- gallium nitride (GaN) (P6₃mc), ordered alloy with scandium at a site fraction x = 1/8 on the gallium sublattice, wurtzite structure, neutral Ga7ScN8 cell of symmetry P3m1: r2SCAN meta-GGA average cell edge a reduced to the host unit cell 3.229 Å, average c-axis length normalized to the host unit cell 5.217 Å
- otherwise clean GaP(110), reaction SiH3* → SiH2* + H* (decomposition of an adsorbed fragment; the group's H moves to a surface Ga atom that is two bonds from its site, and its Si atom bonds to a surface P atom that is three or more bonds from its site) at two bonded surface atoms (Ga-SiH3 and P-H), 1.25 nm² cell: HSE06-D3(BJ)//r²SCAN+rVV10 (remark: r2SCAN+rVV10 missed its lab check on barriers) reaction barrier 0.87 eV, reverse activation barrier Ea,r 0.94 eV
- trigonal Te (P3121), O on Te's site: DD-RSH-CAM (remark: an unsure finite-size correction; a charge may not be stable; spin-orbit coupling matters here, and is left out; this method missed its lab check) E_CBM - E(0/2-) 0.05 eV
- gaseous ZrH(vinyl)3, name: hydridotrivinylzirconium: CCSD(T)//ωB97X-D3(BJ) (remark: not checked against measurements) vertical ionization energy 9.13 eV, IE_ad (rearranged cation structure) 5.99 eV, EA (adiabatic, to the rearranged anion) 0.45 eV, VDE of the rearranged anion 0.78 eV
- ScAl (Pm-3m), In migration by the vacancy mechanism, on Al's site, paired with a vacancy of Al: optB86b-vdW on r²SCAN geometries (remark: not checked against measurements) Eb(solute–vacancy), with Eb > 0 for attraction 0.05 eV
- wurtzite AlN with Mg on 12.5% of the cation sites and Ge on 12.5% of the cation sites, stress-free, one quasi-random Al36Mg6Ge6N48 cell, uniform polarization reversal through the layered hexagonal structure: r2SCAN meta-GGA (remark: the same calculation in r2SCAN+rVV10 missed its lab check; real films switch at far lower fields) ideal coercive field from the steepest point of the switching energy profile, forward 32.8 MV/cm, intrinsic coercive field for backward switching, from the steepest slope of the energy path 32.2 MV/cm
- HCHO(ads) on C₂H₅-precovered Ru(0001) with a C₂H₅ areal density of 5.9 × 10^14 cm⁻², 1.02 nm² cell: rev-vdW-DF2 q_Bader(ads) -0.68 e, work function change upon adsorption, ΔΦ 0.29 eV, highest unscaled harmonic adsorbate frequency ω_max 3007 cm-1
- cubic indium oxide, (Ga_In + N_O) complex, in its lowest form at each charge: HSE06 hybrid DFT (remark: not checked against measurements) relaxation volume at charge +1, Fermi level at the top of the valence band -4.2 Å3, relaxation volume for q = +1, EF at the CBM 1.8 Å3, lower bound over defect orientations of the formation energy change per unit tensile biaxial strain in the (001) plane, charge +1, Fermi level at VBM -25 meV/%, (dE_f/dε_∥)_max over orientations, (001) biaxial strain, tension positive, q = +1, EF = E_VBM 157 meV/%, strain sensitivity of the defect formation energy under [110] uniaxial tensile stress, signed minimum over orientations (q = +1, Fermi level at VBM) -71 meV/%, strain coefficient of the formation energy (tension positive) for uniaxial loading along [110] with free lateral relaxation, most positive over orientations, charge +1, Fermi level at EV 97 meV/%
- low-density amorphous structure of InGaZnO₄ at 5.24 grams per cubic centimetre, Ga atom (neighbours O at 1.81, 1.83, 1.85 and 1.88 Å; nearest metal Ga at 3.15 Å; 4.76 Å from the defect) at an O vacancy holding one H (charge 0; as H on metal; the missing O was bonded to 2 Ga and 1 Zn; nearest metals Zn at 1.6 Å, Ga at 1.9 Å, Ga at 2.7 Å, Zn at 2.8 Å and Zn at 3.6 Å): LAK on r²SCAN geometries (remark: a learned potential made the glass; this form is never the stable one in HSE06) s-like net spin within the atom's PAW radius 0.003 electrons, p-electron spin moment of the atom within its PAW sphere 0.003 electrons, local d spin magnetization in the PAW sphere 0.002 electrons
- Si3N4 on the polar faces of Al0.25Ga0.75N, N vacancy (charge -1; 3.3 Å into the Al0.25Ga0.75N from the interface at the N face (000-1) of Al0.25Ga0.75N; nearest its centre are Ga at 1.8 Å, Ga at 1.9 Å and Ga at 1.9 Å) in a stack: PBEsol on HSE06 geometries (remark: atoms' shifts narrowly missed their lab check; one small model of the interface) defect-induced N 1s BE shift without final-state effects (one atom 3.3 Å from the defect center, higher signed value of the 2 site types there) -0.16 eV, initial-state Ga 2p XPS shift produced by the defect at a single atomic site 3.3 Å from its center -0.35 eV
- ZrS₂-supported ZrSSe layer (S-Zr-Se bottom to top) in AbC AbC registry, sites lettered from the bottom, anions in capitals, strained to a common lattice: optB86b-vdW (remark: not checked against measurements) absolute VBM position (referenced to the vacuum above) -5.906 eV, energy of the conduction band bottom with the top-side vacuum level set to zero -5.457 eV
- wurtzite aluminum nitride, (B_Al + Sc_Al) complex, charge +1, Cs symmetry, local vibrational mode: the 2nd highest of 2: HSE06 at r²SCAN's lattice harm. freq. 990 cm-1